| Formula | Space group | System | Functional | Result |
|---|---|---|---|---|
| GaMg6LiTe8 | F-43m | - | r²SCAN+rVV10 | formation energy -0.91 eV per atom |
| InAuPdYb | F-43m | - | GGA-PBEsol | volume 19.4 Å³ per atom |
| Lu2GdH3O3 | Pnma | - | r2SCAN meta-GGA | shear modulus 71 GPa; Young's modulus 179 GPa |
| VTiO4 | I41md | - | r²SCAN+U | bulk modulus 256 GPa |
| Hf2N2Te | P-3m1 | - | r2SCAN meta-GGA | volume 16.4 Å³ per atom |
| SnRhMgLi | F-43m | - | r2SCAN meta-GGA | bulk modulus 98 GPa |
| GdAsO4 | P21/c | - | r2SCAN meta-GGA | volume 12.7 Å³ per atom |
| Ti8LuO6(11-3) surface | P2/m | - | r2SCAN meta-GGA | surface energy 1.48 J/m² |
| Ge4Ir4O5(001) surface | P-1 | slab: large | r2SCAN meta-GGA | adsorption energy of H by r2SCAN -0.52 eV; adsorption energy of OOH by r2SCAN 2.94 eV; adsorption energy of H less that of OOH by r2SCAN -3.47 eV |
| Mo2Zr2C3As | P63/mmc | rich: C | GGA-PBEsol | surface energy of the lowest termination of the easiest face at the C-rich limit 0.96 J/m²; work function of the lowest termination of the easiest face at the C-rich limit 5.28 eV |
| Ti20Si5B32 | P-62m | - | r2SCAN meta-GGA | shear modulus 201 GPa; Young's modulus 466 GPa |
| Ti15PdLa16Tl16O64 | P4mm | - | r²SCAN+U+rVV10 | net magnetic moment 0.00 μB per atom |
| kotulskite (PdTe) | - | (10-10) face | r2SCAN meta-GGA | surface energy 0.47 J/m² |
| Pt14Te25 | Cm | - | r²SCAN+D4 | theoretical band gap 0.00 eV |
| Mn2Ba4O7 | Cmce | - | r2SCAN meta-GGA | formation energy -2.68 eV per atom |
| GaGePN4 | R3 | Fe on Ga's site | r²SCAN, against HSE06's band edges | defect's acceptor level, above the valence-band top 2.66 eV; depth of Fe's deepest level 2.14 eV |